Simulation summary

| crystal | symmetry | case | method | remark | formation energy E_f [eV] |
|---|---|---|---|---|---|
| Ge5SiN8 | Pm, no. 6 | neutral germanium-site vacancy (site 1 of 5), 28-atom supercell, referenced to the pure elements | PBEsol | - | 9.45 |
| Ru4CoNiAl6 intermetallic | Cmmm, no. 65 | neutral aluminum-site vacancy (8-fold site), 36-atom supercell, referenced to the pure elements | MACE-MPA-0 (machine-learned potential) | - | 3.65 |
| Zr2Ti3 | Cm | neutral Ti vacancy (site 4 of 6), 30-atom cell, Ti-rich | r²SCAN+rVV10 | doubtful: it includes the strain energy of another functional's geometry | 1.96 |
| platinum nickel silicide PtNi3Si4 | Amm2, no. 38 | neutral nickel-site vacancy (11-fold site), 32-atom supercell, referenced to the pure elements | PBEsol | - | 1.85 |